First-principles data

amorphous InGaZnO4 generated with a cooling rate of 270 K/ps, O atom (of a hydroxyl; neighbours Zn at 2.05 Å (which has 4 O), Ga at 2.06 Å (5 O), In at 2.59 Å (6 O); H at 0.976 Å; 0.98 Å from the defect) at interstitial H (charge +1; as a hydroxyl; nearest metals Ga at 2.4 Å, Zn at 2.5 Å, Zn at 2.6 Å, In at 2.9 Å and Zn at 2.9 Å), broadening of 1 eV, energy axis shifted so the ZnO peak matches experiment
functional: LAK with a full core hole on r2SCAN geometries
remark: such values missed their lab check; a learned potential made the glass; includes a lasting rearrangement of the glass
O K-edge absorption threshold (taken at a cross-section of 0.25 Mb): 533.67 eV
O K-edge absorption centroid position in the 528–548 eV window: 539.05 eV
O K-edge XANES peak energy (peak 1 of 2): 536.1 eV
energy of the 2nd of 2 peaks in the O K-edge XANES: 542.9 eV